Task: estimate the PBEsol result for BaMgNi$_{5}$P$_{2}$ in P4/mmm, #123 (-0.5% axial strain in the [110] direction).
Answer: electronic DOS in a window of about ±0.2 eV centered on the Fermi energy 0.653 states/eV per atom, total energy per atom referenced to zero strain 0.015 meV atom⁻¹ and axial stress under uniaxial loading (tensile positive) -0.086 GPa